{"formula": "K2MgP", "sg": "P4/nmm", "xc": "DFT-r2SCAN", "theoretical density [g cm⁻³]": 1.51, "formation energy with respect to competing phases [meV per atom]": 61, "cohesion energy [eV atom⁻¹]": 2.25}
{"formula": "LiGa2Al3O8", "sg": "P4_332", "xc": "DFT-r2SCAN", "theoretical density [g cm⁻³]": 4.59, "formation energy with respect to competing phases [meV per atom]": -31, "cohesion energy [eV atom⁻¹]": 5.74}
{"formula": "Cu5S2Cl3", "sg": "C2", "xc": "DFT-r2SCAN", "theoretical density [g cm⁻³]": 4.31, "formation energy with respect to competing phases [meV per atom]": 14, "cohesion energy [eV atom⁻¹]": 3.41, "DOS at the Fermi level [per eV per atom]": 0.65}
{"formula": "InGaO3", "sg": "R3c", "xc": "DFT-r2SCAN", "theoretical density [g cm⁻³]": 7.00, "formation energy with respect to competing phases [meV per atom]": 43, "cohesion energy [eV atom⁻¹]": 4.65}
{"formula": "YBiSb2O8", "sg": "P2/c", "xc": "DFT-r2SCAN", "theoretical density [g cm⁻³]": 7.13, "formation energy with respect to competing phases [meV per atom]": 58, "cohesion energy [eV atom⁻¹]": 4.87}
{"formula": "Lu2CuO4", "sg": "I4/mmm", "xc": "r2SCAN+U", "theoretical density [g cm⁻³]": 9.65, "formation energy with respect to competing phases [meV per atom]": 84}
{"formula": "CaSnN2", "sg": "R-3m", "xc": "DFT-r2SCAN", "theoretical density [g cm⁻³]": 5.94, "formation energy with respect to competing phases [meV per atom]": -85, "cohesion energy [eV atom⁻¹]": 4.33}
{"formula": "AgO", "sg": "P6222", "xc": "DFT-r2SCAN", "theoretical density [g cm⁻³]": 7.93, "cohesion energy [eV atom⁻¹]": 2.99, "DOS at the Fermi level [per eV per atom]": 0.459, "experiment": "AgO (P21/c): density 7.483 g/cm³ (298 K)"}
{"formula": "MgSc3CO3", "sg": "Pm-3m", "xc": "DFT-r2SCAN", "theoretical density [g cm⁻³]": 4.09, "formation energy with respect to competing phases [meV per atom]": 85, "cohesion energy [eV atom⁻¹]": 6.31, "DOS at the Fermi level [per eV per atom]": 0.16}
{"formula": "Sc4Hf2Tc3Al3", "sg": "P4/mmm", "xc": "DFT-r2SCAN", "theoretical density [g cm⁻³]": 6.94, "formation energy with respect to competing phases [meV per atom]": 43, "cohesion energy [eV atom⁻¹]": 5.32, "DOS at the Fermi level [per eV per atom]": 0.71}
{"formula": "Ag6Al2GeO6", "sg": "P-31m", "xc": "DFT-r2SCAN", "theoretical density [g cm⁻³]": 7.68, "cohesion energy [eV atom⁻¹]": 4.54, "DOS at the Fermi level [per eV per atom]": 0.054}
{"formula": "ordered K0.5Na0.5SbO3", "sg": "R-3", "xc": "DFT-r2SCAN", "theoretical density [g cm⁻³]": 4.71, "formation energy with respect to competing phases [meV per atom]": 12, "cohesion energy [eV atom⁻¹]": 4.18}
{"formula": "Ca3YPd4", "sg": "Im-3m", "xc": "DFT-r2SCAN", "theoretical density [g cm⁻³]": 6.18, "formation energy with respect to competing phases [meV per atom]": 16, "cohesion energy [eV atom⁻¹]": 4.07, "DOS at the Fermi level [per eV per atom]": 0.30}
{"formula": "Ba2Sc2O5", "sg": "Pbam", "xc": "DFT-r2SCAN", "theoretical density [g cm⁻³]": 5.24, "formation energy with respect to competing phases [meV per atom]": 18, "cohesion energy [eV atom⁻¹]": 6.35}
{"formula": "Ga7Ti2V7O32", "sg": "P1", "xc": "DFT-r2SCAN", "theoretical density [g cm⁻³]": 5.12, "formation energy with respect to competing phases [meV per atom]": 40, "cohesion energy [eV atom⁻¹]": 5.60}
{"formula": "La2Pd11Ga3Th4O10", "sg": "I4/mmm", "xc": "DFT-r2SCAN", "theoretical density [g cm⁻³]": 9.68, "formation energy with respect to competing phases [meV per atom]": 55, "cohesion energy [eV atom⁻¹]": 6.10, "DOS at the Fermi level [per eV per atom]": 0.23}